Computed values

| compound | space group | case | method | c-axis phonon thermal conductivity κph at T = 300 K (Boltzmann transport equation, r²SCAN meta-GGA) [W/m·K] |
|---|---|---|---|---|
| ordered Ga0.2Al0.8As | Cmc21 | temperature: 300 | r2SCAN+rVV10 | 42.67 |